Computed values

crystal, space group, system, theory, remark, result
monoclinic In2SbGaAlAs5, Cm, -, LDA, doubtful: the cell and its end members may not have kept one structure, energy of mixing from In3GaAlAs5 and Sb3GaAlAs5 in the Cm structure 70.86 meV/atom
tetragonal diiron boride, I4/mcm, -, r²SCAN, -, lowest optical phonon at the zone centre (negative if imaginary) -145.0 cm⁻¹
cubic RhVSb, F-43m, pressure: 2.5 GPa, TASK, -, magnetic moment 0.4 μB/atom
rhombohedral RhKSe2, R3m, "+3% biaxial strain in (0001), no Poisson relaxation", r²SCAN, without LO-TO splitting, highest zone-center phonon 224 cm-1